Simulation summary

Compound	System	Method	Remark	Result
breakup of surface-bound SiFI3 into surface-bound SiI3 and F fragments on (021)-oriented, Si-terminated C49 TiSi2 (crystal axes chosen so that a < c < b)	-	harmonic transition-state theory on RPBE//rev-vdW-DF2	the path may rise further; only an estimate, as no saddle converged	log10 of the reactive sticking probability at 300 °C -9.7
the reaction RhCp(CO)2* → Rh(CO)2* + (Cp)* on Rh(111) precovered with 1.3 (Cp) per nm²	1.57 nm² cell	harmonic transition-state theory on rev-vdW-DF2	this method missed its lab check on clean surfaces' barriers; DFT didn't follow the whole path; may be too fast, as any rise to the separated fragments isn't counted	log10 of the reactive sticking coefficient at 300 °C, neglecting site blocking by the layer 0.0
the reaction Ru(C6H6)(tmm)* → Ru(CH2C(CH)CH2)(C6H6)* + H* on Ru(0001) precovered with 12.6 O per nm²	1.59 nm² cell, tmm: trimethylenemethane	harmonic transition-state theory on optB88-vdW//rev-vdW-DF2	the same calculation in rev-vdW-DF2 missed its lab check on clean surfaces' barriers; the barrier may be too low, as DFT didn't follow the whole path; any barrier to entering the layer is left out	log10 of the reactive sticking coefficient at 300 °C, neglecting site blocking by the layer -4.4
N2H4* dissociation to NH2NH* + H* on Cl/Mo(110) with 8.9 Cl atoms/nm²	surface cell area 1.12 nm²	harmonic transition-state theory on optB88-vdW//rev-vdW-DF2	the same calculation in rev-vdW-DF2 missed its lab check on clean surfaces' barriers; the barrier may be too high, as the path starts above the reactants' lowest state; the layer rearranges into a higher form than its reference, and a lower one may exist	log10 of the reactive sticking coefficient at 300 °C, neglecting site blocking by the layer -10.1
formation of 2 O* from surface-bound O2 on the (111) facet of Ir with PF3 already adsorbed at an areal density of 2.9 nm⁻²	surface cell area 1.03 nm²	harmonic transition-state theory on r2SCAN+rVV10//rev-vdW-DF2	the same calculation in rev-vdW-DF2 missed its lab check on clean surfaces' barriers; any barrier to entering the layer is left out	log10 of the reactive sticking coefficient at 300 °C, neglecting site blocking by the layer 0.0
reaction Al(CH3CH(CH2)CH3)3* → Al(CH3CH(CH2)CH3)2* + CH3CH(CH2)CH3* on Al-terminated θ-CuAl2(001) precovered with 1.1 acac per nm²	1.83 nm² cell, acac: acetylacetonate	harmonic transition-state theory on optB88-vdW//rev-vdW-DF2	the same calculation in rev-vdW-DF2 missed its lab check on clean surfaces' barriers; the barrier may be too high, as the path starts above the reactants' lowest state; the layer rearranges into a higher form than its reference, and a lower one may exist; may be too fast, as any rise to the separated fragments isn't counted	log10 of the reactive sticking coefficient at 300 °C, neglecting site blocking by the layer 0.0
MoCl5* dissociation to MoCl4* + Cl* over Si-precovered, Si-terminated tetragonal MoSi2(112) (16.9 adatoms/nm²)	surface cell area 1.24 nm²	harmonic transition-state theory on rev-vdW-DF2	this method missed its lab check on clean surfaces' barriers; the layer has a lower arrangement that the search missed; the surface itself rearranges; counts from the reactant's rearranged layer; the top may be too high, as its layer is in a higher form than the reactant's; may be too fast, as any rise to the separated fragments isn't counted	log10 of the reactive sticking probability at 300 °C 0.0